{"compound": "K2Ag2NpTe4", "space_group": "C2/m", "method": "r²SCAN+rVV10", "Np spin moment magnitude (with SOC) [Bohr magnetons]": 3.17}